Simulation summary

compound  space group  system  method  remark  result
Ta2AlC  P63/mmc  Fe migration by the vacancy mechanism, on Al's site, paired with a vacancy of Al  RPBE on r2SCAN geometries  not checked against measurements  solute–vacancy binding energy (positive = attractive) -0.11 eV
surface reaction Al(CH3CH(CH2)CH3)(C5H5)* → Al(CH3CH(CH2)CH3)* + C5H5* on RuAl(110) (Al/Ru termination)  -  -  harmonic transition-state theory on rev-vdW-DF2  this method missed its lab check on barriers  log10(k_rev/s⁻¹) at 300 °C, per site at unit coverages 8.1
wurtzite aluminum nitride  -  (B_Al–Be_Al) defect complex, charge 0, spin 1/2, about C1 symmetry, nucleus: Al with 4 N at 1.88 to 1.93 Å, 4.3 Å from the atom with the most spin  DD-PBE0 on HSE06 geometries  the isotropic part lacks core polarization  isotropic ²⁷Al HFCC 12.1 MHz; axial part b of the aluminum-27 hyperfine interaction (A∥ = A_iso + 2b) 2.74 MHz
cubic yttrium oxide  -  (Ca_Y–Zr_Y) defect complex, charge +1, spin 1/2, on the Y site with 6 O at a mean 2.28 Å and the Y site with 6 O at a mean 2.28 Å, about C1 symmetry, nucleus: Ca with 6 O at 2.34 to 2.50 Å, part of the defect, 2.5 Å from the atom with the most spin  r2SCAN on HSE06 geometries  the isotropic part lacks core polarization  ⁴³Ca Fermi contact coupling 1.10 MHz; anisotropic ⁴³Ca hyperfine constant b (A∥ = a + 2b) -0.39 MHz
alpha-alumina  -  Se_O defect, charge +1, spin 1/2, about C2 symmetry, nucleus: Al with 5 O at 1.75 to 2.11 Å and 1 Se at 2.18 Å, 2.18 Å from the atom with the most spin, mean of 2 alike  PBEsol on HSE06 geometries  this charge is never the stable one; the isotropic part lacks core polarization  isotropic ²⁷Al HFCC -12.3 MHz; axial part b of the aluminum-27 hyperfine interaction (A∥ = A_iso + 2b) 0.18 MHz
rutile germanium dioxide  P42/mnm, no. 136  Pt_i defect, growth conditions chosen to minimise the dopant's formation energy, Pt chemical potential 0 eV referenced to the element  r2SCAN with HSE06 band edges  a lower state may be missing; an unsure finite-size correction; not checked against measurements  E_f(q = +4, E_F = E_VBM) -0.39 eV; E_f(q = +3, E_F = E_VBM) 1.17 eV
ferroelectric orthorhombic hafnium oxide  -  La_Hf defect, charge +2, spin 3/2, about C1 symmetry, nucleus: O with 2 Hf at 2.09 to 2.10 Å, 1 O at 2.26 Å and 1 La at 2.44 Å, 4.39 Å from the atom with the most spin  HSE06  a lower, rearranged state exists; the ground state is unsure; the defect's images may have set the spin's place; the electron may be partly the host's own  ¹⁷O HFC principal value A_ii (lowest in magnitude) 4.50 MHz; intermediate-magnitude principal value of the ¹⁷O hyperfine tensor 5.23 MHz; ¹⁷O HFC principal value A_ii (greatest in magnitude) -68.1 MHz; core contribution to the ¹⁷O Fermi contact term 20.9 MHz
a bilayer of α-In2Se3-type Al2Se3 (fourfold side up) on α-In2Se3-type Al2Se3 (fourfold side down) sliding from AbBcA BcAaB to AbBcA CaBbC stacking  -  sites lettered from the bottom, anions in capitals  LDA  not checked against measurements  unit-cell parameter frozen at the single-layer value 3.711 Å; peak interlayer shear stress (out of AbBcA BcAaB stacking) 340 MPa
aqueous Si-Si bond oxidation by H2O2 with added HCl in the SiF3-SiH3 cluster used to model silicon  -  +3 explicit H2O, [preassociated etchant] = 1 M, stepwise oxidation  B3LYP-D4/C-PCM  this method missed its lab check  increase in Gibbs energy at 25 °C across the pair of points setting the barrier in ωB97M-V 52.5 kJ mol⁻¹
Si(100)-(2×1), with one H on each dimer atom  -  one impact of a neutral 50 eV Ar atom, incident at 55° from the normal, on a line that passes 1.07 Å from H 1.4 Å above the top and 1.85 Å from Si at the top, slab at 0 K, depths below the host's highest atom, negative above it  r2SCAN molecular dynamics  one trajectory, not a mean  net potential-energy increase ΔE_p after 27.7 fs 8.69 eV; net potential-energy increase ΔE_p after 32.4 fs 12.47 eV; net potential-energy increase ΔE_p after 41 fs 20.52 eV; net potential-energy increase ΔE_p after 53.2 fs 11.26 eV; net potential-energy increase ΔE_p after 96.1 fs 23.11 eV; net potential-energy increase ΔE_p after 134.6 fs 28.86 eV
dissociation of adsorbed CH2C(O)CHC(CH2)O into adsorbed CH2C(O)CHC(CH)O and H on Ir(100)  -  -  harmonic transition-state theory on optB88-vdW//rev-vdW-DF2  the same calculation in rev-vdW-DF2 missed its lab check on barriers  200 °C forward rate constant, log10(k/s⁻¹) 6.9; 300 °C forward rate constant, log10(k/s⁻¹) 8.0; 400 °C forward rate constant, log10(k/s⁻¹) 8.8; log10(k_rev/s⁻¹) at 300 °C, per site at unit coverages 6.9
ZnO (P63mc) with Br on 1.39% of the O sites (5.9×10²⁰ cm⁻³)  -  periodic array of neutral dopants, at the undoped r2SCAN lattice, no spin-orbit coupling  r2SCAN  the same calculation in HSE06 missed its lab check  computed ΔE_g (undoped host, same electron density, jellium background) -0.012 eV; blue shift of the absorption edge of the undoped host at the same electron concentration in jellium 0.947 eV; optical effective mass for the same electron doping modelled by a uniform neutralising background instead of dopants 0.395 m₀; unscreened plasma frequency of the undoped host with the same number of electrons in a jellium background 1.43 eV
the reaction Rh(C2H4)2* → Rh(C2H4)* + C2H4* on Al/Rh-terminated RhAl(110) precovered with 5.9 AlCl per nm²  -  1.01 nm² cell  RPBE//rev-vdW-DF2  the barrier may be too high, as the path starts above the reactants' lowest state; the layer rearranges into a higher form than its reference, and a lower one may exist; the barrier may be too low, as DFT didn't follow the whole path  intrinsic activation energy of the surface step, from the adsorbed reactant 2.38 eV; coverage-induced shift of the transition-state energy from its clean-surface value, both relative to the gas phase 1.64 eV
3C-silicon carbide  F-43m, no. 216  Mg_C defect, charge state +1, 1 unpaired electron, off-center Mg, resembling a vacancy-interstitial pair, phonon-carrier scattering neglected, defect concentration 1×10²⁰ cm⁻³, 300 K, RTA  HSE06 (partly with r2SCAN force constants) + T-matrix and Boltzmann transport  the same calculation in r2SCAN missed its lab check on dopants that give free carriers; the defect's scattering is probably a little low; leaves out scattering by the defect's spin or reorientation; may not be converged in the phonon mesh; rough, as its electronic state depends on the k-points  50% accumulation frequency of the lattice thermal conductivity 1.9 THz; phonon mean-free-path threshold below which 50% of heat conduction occurs 3000 nm
Al(CH3)2Cp adsorbed on Al-terminated NiAl(100)  -  -  optB88-vdW//rev-vdW-DF2  the same calculation in rev-vdW-DF2 missed its lab check on binding energies; an adsorbate's ring lies on the surface, and has nearly left its metal  ΔG_ads (harmonic approximation, 200 °C, 10 Pa) -1.28 eV; ΔG_ads (harmonic approximation, 300 °C, 10 Pa) -0.95 eV; ΔG_ads (harmonic approximation, 400 °C, 10 Pa) -0.63 eV
O-adsorbed Nb(110) (θ = 13.0 O/nm², initially adsorbate-free surface)  -  0.92 nm² surface cell  r2SCAN+rVV10  -  number of cleaved back bonds in the supercell 0
aqueous conversion of [Ce(C6H6O7)(H2O)6]⁺ (capped square antiprismatic, doublet, ligand bound by 1 alcohol OH and 2 carboxyl O, protonated at carboxyl O and coordinated alcohol O) to [Ce(C6H6O7)(H2O)5]⁺ (square antiprismatic, doublet, ligand bound by 1 alcohol OH and 2 carboxyl O, protonated at carboxyl O and coordinated alcohol O)  -  balanced by liquid water; ligand, in any protonation state: citrate  LC-ωPBE-D3(BJ)/SMD//B3LYP-D4 with no outer waters  not checked against measurements  standard ΔG at 25 °C 5.2 kJ mol⁻¹
indium zinc oxide (amorphous, 5 In per 1 Zn)  -  O atom (bonded to 3 In; 3.16 Å from the defect) at an O vacancy (charge +2; the missing O was bonded to 3 In; nearest metals In at 2.3 Å, In at 2.5 Å, In at 3.0 Å, In at 3.6 Å and In at 3.7 Å)  HSE06 on r2SCAN geometries  such values missed their lab check; a learned potential made the glass; includes a lasting rearrangement of the glass  nuclear quadrupole coupling constant C_Q of ¹⁷O 5.48 MHz
indium gallium oxide (amorphous, 1 In per 5 Ga)  -  O atom (neighbours Ga at 1.88 Å (which has 5 O), Ga at 1.89 Å (5 O), Ga at 1.98 Å (4 O); 2.93 Å from the defect) at an O vacancy (charge 0; the missing O was bonded to 3 Ga; nearest metals Ga at 1.4 Å, Ga at 1.7 Å, Ga at 2.8 Å, Ga at 3.1 Å and Ga at 3.3 Å), 1 eV broadening, energies calibrated against the measured ZnO peak  LAK with a full core hole on r2SCAN geometries  such values missed their lab check; a learned potential made the glass; includes a lasting rearrangement of the glass  O K-edge absorption onset at a cross section of 0.25 Mb 531.60 eV; intensity-weighted mean energy of the O K-edge absorption (528–548 eV) 539.28 eV; O K-edge NEXAFS peak position (1st of 4) 534.7 eV; O K-edge absorption peak energy (2nd of 4 peaks) 536.7 eV; energy position of peak 3 of 4 in the O K-edge absorption spectrum 539.4 eV; X-ray absorption peak energy E_p (O K edge, 4th of 4 peaks) 542.2 eV
the gas-phase insertion MoI4 + SiF2 → Mo(SiF2I)I3  -  -  PBE0-D3(BJ)//ωB97X-D3(BJ)  the same calculation in ωB97M-V missed its lab check on transition metals' reaction enthalpies  ΔH_r(T = 298 K) -132.1 kJ mol⁻¹
indium gallium oxide (amorphous, 3 In per 1 Ga)  -  O atom (bonded to 2 In and 1 Ga; 3.35 Å from the defect) at an O vacancy (charge 0; the missing O was bonded to 3 In and 1 Ga; nearest metals In at 1.7 Å, In at 2.0 Å, Ga at 2.4 Å, In at 2.7 Å and In at 3.6 Å)  HSE06 on r2SCAN geometries  such values missed their lab check; a learned potential made the glass  nuclear quadrupole coupling constant C_Q of ¹⁷O 4.80 MHz
the reaction Cu(hfac)2(g) + 14 (CH3)2NNH2(g) → Cu(s) + 14 CH3NCH2(g) + 6 HCN(g) + 4 CO(g) + 13 H2(g) + 4 N2(g) + 12 HF(g)  -  hfac: hexafluoroacetylacetonate  ωB97M(2) with measured sublimation enthalpies  the same calculation in ωB97M-V missed its lab check  ΔH_rxn(298 K) 3.37 eV
the reactant complex of the gas-phase abstraction Al(C2H5)3 + Br → Al(C2H4)(C2H5)2 + HBr  -  doublet  r2SCAN-D4//ωB97X-D3(BJ)  not checked against measurements  298 K enthalpy referenced to the isolated reactants -202.5 kJ mol⁻¹
ordered Hf0.5Zr0.5O2  Pc, no. 7  (C_O–Sc_Hf) defect complex, polar orthorhombic phase, Hf and Zr in alternate (001) planes, charge +2, spin 1/2, on the O site with 1 Hf and 2 Zr at a mean 2.11 Å, about C1 symmetry, nucleus: Zr with 7 O at 2.09 to 2.26 Å, 3.21 Å from the atom with the most spin  PBEsol on HSE06 geometries  the isotropic part lacks core polarization  b(⁹¹Zr) (axial hf coupling, A∥ = a + 2b) -2.32 MHz
Al3Sc  Pm-3m  randomly placed Cu atoms on Al sites, 12.0 per 100 lattice sites, or 16% of the Al sites  PBEsol  -  typical nearest-neighbour Cu–Cu separation 2.88 Å; typical shortest Cu–Sc distance for each Cu atom 2.85 Å; typical shortest Cu–Al distance for each Cu atom 2.73 Å; typical nearest-neighbour Sc–Sc separation 3.99 Å; typical shortest Sc–Al distance for each Sc atom 2.82 Å; typical nearest-neighbour Al–Al separation 2.80 Å
splitting of surface-bound Si2H6 into surface-bound SiH3SiH2 and H on the Co/Si-terminated (100) face of CoSi already carrying 13.7 adsorbed silicon atoms per square nanometer  -  surface cell area 1.17 nm²  optB88-vdW//rev-vdW-DF2  the same calculation in rev-vdW-DF2 missed its lab check on clean surfaces' barriers; it binds differently on the clean surface  coverage-induced shift of the transition-state energy from its clean-surface value, both relative to the gas phase 1.92 eV
B-doped InP (F-43m, 6.1×10²⁰ cm⁻³, 3.12% of In sites substituted)  -  neutral dopants in a periodic supercell, lattice constants fixed at the undoped r2SCAN+rVV10 values, without SOC  TASK on r2SCAN geometries  not checked against measurements  ΔE_V on doping (host-core aligned) 0.001 eV; Bloch character retained by the valence band edge 95 %; VBM weight on B 0.3 %; doping-induced conduction band edge shift (aligned at the host cores) -0.226 eV; spectral weight retained by the conduction band edge 79 %; B contribution to the conduction band minimum 3.9 %
stack of MoS2, MoS2 and WS2 (bottom to top) in AbA BcB CbC stacking  -  stacking sequence read from the bottom up, capital letters denote anions, lattice-matched by strain  rev-vdW-DF2  not checked against measurements; this method probably binds layers somewhat too strongly  areal binding energy per interlayer interface 22.72 meV/Å^2
AlCl2* + CuI* → AlCl2I* + Cu* over the Al/Cu-terminated (101) face of theta-CuAl2  -  -  r2SCAN+rVV10//rev-vdW-DF2  this method puts whole depositions too far uphill  reaction energy with each species adsorbed separately 0.06 eV
reaction SiCl4* → SiCl3* + Cl* on Si-terminated IrSi(011) (axes b < a < c) precovered with 7.6 Cl per nm²  -  surface cell area 1.57 nm²  rev-vdW-DF2  this method missed its lab check on clean surfaces' barriers; the barrier may be too high, as the path starts above the reactants' lowest state; the layer rearranges into a higher form than its reference, and a lower one may exist  intrinsic activation energy of the surface step, from the adsorbed reactant 2.54 eV; transition-state energy referenced to the vapour-phase reactant 2.21 eV; coverage-induced shift of the transition-state energy from its clean-surface value, both relative to the gas phase 1.85 eV
t-Hf0.5Zr0.5O2 (101) slab in vacuum (P42/nmc, 6 cation layers)  -  indexed on a 3.6 × 3.6 × 5.2 Å cell, Hf and Zr in alternate planes, with 2 H2O taken up on each face, doped with 1 Si for Hf per 45 Å² cell, dopants in the second cation layer at the face with the higher vacuum level before doping  one-shot HSE06 on r2SCAN+rVV10 orbitals and geometries  not checked against measurements; sensitive to the arrangement of H; the k-mesh can miss a band edge  ionisation energy at the face with the higher vacuum level before doping 7.87 eV; vacuum level minus VBM at the face whose vacuum level was lower before doping 7.58 eV; electron affinity at the face with the higher pre-doping vacuum level 1.95 eV; EA of the face with the lower vacuum level before doping 1.67 eV; computed VBM–CBM gap (counting any surface states) 5.91 eV
Cl-terminated α-cristobalite SiO2(101) (4.9 Cl/nm²)  -  Al atom (in CH3AlCl; bonded to C and Cl, and to 2 Cl of the surface) of reacted AlMe2Cl (split into CH3AlCl2 (with Cl from the slab, on Cl) and CH3 (on Si)), adsorbed at a surface density of 0.61 × 10¹⁴ per cm²  r2SCAN+rVV10  other products may be lower  d_Al-C 1.93 Å; d_Al-Cl 2.10 Å; distance from Al to the nearest surface Cl atom 2.12 Å; maximum bond length r_max(Al–Cl_surf) 2.56 Å; height h above the top non-H atom of the adsorbate-free slab 1.6 Å